Simulation summary

the Sr3Rh8B6 (001) surface (space group Fmmm, orthorhombic) (top layer a half layer of Rh, then Sr) was studied in DFT (r2SCAN), where its outward relaxation of surface Rh atoms relative to the slab center equals -0.14 Å. the wurtzite CdSe (11-20) surface (space group P63mc, hexagonal) (top layer CdSe, then CdSe) was studied in r²SCAN+rVV10, where its outward relaxation of surface Cd atoms relative to the slab center equals -0.53 Å and its outward relaxation of surface Se atoms relative to the slab center equals 0.18 Å. Within DFT (r2SCAN), the (110) surface of LaRh3B (space group Pm-3m) (ending in half a plane of Rh over LaRhB) is found to have an outward relaxation of surface Rh atoms relative to the slab center of -0.29 Å. the Ca5Bi3O (100) surface (space group I4/mcm, tetragonal) (top layer Ca2Bi, then CaBiO) was studied in r²SCAN+rVV10, where its outward relaxation of surface Ca atoms relative to the slab center equals -0.15 Å and its outward relaxation of surface Bi atoms relative to the slab center equals 0.16 Å. the CsAgBr2 (001) surface (space group Cmcm, orthorhombic) (top layer CsAgBr2, then CsAgBr2) was studied in r²SCAN+rVV10, where its outward relaxation of surface Cs atoms relative to the slab center equals -0.14 Å and its outward relaxation of surface Ag atoms relative to the slab center equals -0.11 Å. the Ba2NF (10-14) surface (space group R-3m, rhombohedral) (top layer Ba, then NF) was studied in DFT (r2SCAN), where its outward relaxation of surface Ba atoms relative to the slab center equals -0.02 Å. Within r²SCAN+rVV10, the (110) surface of Sr2CaSbN (space group P4/mmm) (ending in half a plane of Sr over CaSbN) (remark: The ionisation energy lies outside the usual range, so it may be wrong) is found to have an outward relaxation of surface Sr atoms relative to the slab center of -0.39 Å. the Y2Rh2In3 (31-1) surface (space group C2/m, monoclinic) (top layer Rh, then Y) was studied in DFT (r2SCAN), where its outward relaxation of surface Rh atoms relative to the slab center equals -0.37 Å.